First-principles data

A (100) slab of In2AlAs2Sb [I-4m2, No. 119] (4.3 Å film) was studied in HISS+SOC, where its calculated direct band gap equals 1.923 eV.